DFT results

HfZrO₄ (Pc), titanium-fluorine pair (TiHf–FO), polar orthorhombic phase, Hf and Zr in alternate (001) planes, charge 0, spin 1/2, on the O site with 2 Hf and 1 Zr at a mean 2.11 Å, about C1 symmetry, nucleus: Zr with 7 O at 2.04 to 2.25 Å, 3.35 Å from the atom with the most spin by HSE06 (remark: hardly checked against measurements for such a metal; the isotropic part is numerically unsure by about 3 MHz; the isotropic part lacks core polarization) => ⁹¹Zr Fermi contact term A_iso -6.82 MHz
monoclinic ZrO₂, gallium-fluorine pair (GaZr–FO), charge -1, spin 1/2, on the O site with 3 Zr at a mean 2.09 Å, about C1 symmetry, nucleus: Zr with 7 O at 2.03 to 2.30 Å, 3.44 Å from the atom with the most spin by HSE06 (remark: this charge is never the stable one; the isotropic part is numerically unsure by about 3 MHz; the isotropic part lacks core polarization) => ⁹¹Zr Fermi contact term A_iso 4.79 MHz
ZrSiO4 (I41/amd), N on O's site next to a vacancy of O, charge +2, spin 1/2, about Cs symmetry, nucleus: Zr with 6 O at 2.01 to 2.22 Å and 1 N at 2.28 Å, 2.28 Å from the atom with the most spin by DD-PBE0 on HSE06 geometries (remark: the isotropic part is numerically unsure by about 3 MHz; the isotropic part lacks core polarization) => ⁹¹Zr Fermi contact term A_iso 10.5 MHz